First-principles data

[optB86b-vdW] TiSn3S7Se in #160, chlorine-for-sulfur substitution (site 3 of 3), 1-in-14 replacement (remark: doubtful: it includes the strain energy of another functional's geometry): substitution energy E_sub = -0.82 eV
[r2SCAN meta-GGA] WIrRh, (010) film, thickness ≈ 9 Å, indices referred to the ordered cell, Co substituted for the outermost Ir: total magnetic moment per atom = 0.29 Bohr magnetons per atom